crystal & space group & system & lab value & functional & result \\
\hline
NiTi3N4 & Pm-3m, No. 221 & - & - & DFT-r2SCAN & largest atomic magnetic moment 1.30 μ_B; magnetic polarization J 0.00 T; magnitude of the spin polarisation P at the Fermi energy 0.0 %; ferromagnetic stabilization energy relative to the lowest competing magnetic order -381 meV per magnetic atom \\
TiIBr2 & C2/m, No. 12 & bands: r2scan & - & constrained RPA (on r2SCAN's bands without spin) & constrained-RPA on-site interaction U for the frontier d manifold 3.3 eV; Hund's exchange J_H of the frontier d bands from constrained RPA 0.39 eV; cRPA U/W ratio of the frontier d bands 4.97; interionic electron-transfer cost normalised to the hopping-induced spread of the orbitals 2.85 \\
Cs3Cl3F4 & I4/mcm, No. 140 & - & - & DFT-r2SCAN & net spin moment 0.00 Bohr magnetons per atom \\
K3AuSn4 & Pmmn, No. 59 & - & - & DFT-r2SCAN & net spin moment 0.00 Bohr magnetons per atom \\
Li5GdBi3 & R-3m, No. 166 & - & - & DFT-PBE & formation energy -0.58 eV/atom \\
LuOCl & R-3m, No. 166 & orbitals: Cl Lu O & - & r2SCAN+D4 & O s-projected share of the highest occupied states of the isolated monolayer 0.0 %; O p-orbital character of the VBM in the freestanding monolayer 53 %; Cl s contribution to the monolayer conduction band minimum 0.0 %; Cl p contribution to the monolayer conduction band minimum 4 %; Lu s contribution to the monolayer conduction band minimum 0.0 %; proportion of lutetium d states at the conduction-band edge of an isolated monolayer 82 % \\
CsPaSe3 & Pm-3m, No. 221 & - & - & DFT-PBEsol & PBEsol percentage of the other modes' thermal expansion cancelled at 300 K by phonons that stiffen on expansion 42 % \\
Ti2MoAl & I4/mmm, No. 139 & (101) surface plane & - & DFT-r2SCAN & electron work function 3.97 eV \\
Yb2O3 & P-3m1, No. 164 & U: 5, valence: 3 & - & r2SCAN+U, with Yb³⁺ and U = 5 eV & top of the occupied 4f states (r2SCAN+U) -3.0 eV; r2SCAN+U energy of the lowest unoccupied 4f state 2.9 eV \\
defect pyrochlore PbSnO3 & - & - & - & DFT-r2SCAN & formation energy -1.46 eV/atom \\
Ti2Pd2In & P4_2/mnm, No. 136 & - & - & DFT-r2SCAN & average volume per atom 16.9 Å³/atom \\
PdAs3 & Im-3 & - & - & DFT-r2SCAN & average volume per atom 20.5 Å³/atom \\
Ti2Co4TlIn & R-3m, No. 166 & - & - & DFT-r2SCAN & formation energy -0.12 eV/atom \\
orthorhombic BaCO3 & Pnma, No. 62 & - & density = 4.29 g/cm³ (witherite) & DFT-PBE & D_calc 4.06 g/cm³; signed distance to the hull of all other phases (positive above) 37 meV per atom; E_coh per atom 6.07 eV/atom \\
LuBiSe3 & P2_1/m, No. 11 & - & - & vdW-DF3-opt2 & calculated band gap E_g 1.15 eV \\
LuPtAl2 & Cmcm, No. 63 & - & - & DFT-PBEsol & D_calc 9.82 g/cm³; DOS at E_F 0.36 per eV per atom \\